Simulation summary

| formula | space group | case | theory | remark | result |
|---|---|---|---|---|---|
| InGaZnO4 (amorphous) | - | In atom (with a share of the trapped electrons; neighbours O at 2.16, 2.16, 2.21 and 2.29 Å; nearest metal Zn at 2.79 Å; 1.71 Å from the defect) at an O vacancy (charge 0; the missing O was bonded to 1 In and 3 Zn; nearest metals Zn at 1.6 Å, In at 1.7 Å, Zn at 1.8 Å, Zn at 2.8 Å and Zn at 3.3 Å) | r2SCAN meta-GGA | such values missed their lab check, which had only other elements; a learned potential made the glass; includes a lasting rearrangement of the glass | quadrupole coupling constant C_Q of ¹¹⁵In -139 MHz; quadrupolar asymmetry 0.66 |
| alpha-quartz SiO2 | P3221 | C on O's site next to Ga on Si's site, charge -1, spin 1, about C1 symmetry, nucleus: Ga with 3 O at 1.81 to 1.82 Å and 1 C at 1.89 Å, part of the defect, 1.89 Å from the atom with the most spin | DD-PBE0 on HSE06 geometries | - | CQ(⁶⁹Ga) -29.3 MHz; integrated spin magnetization in the atom's Voronoi volume 0.025 electrons |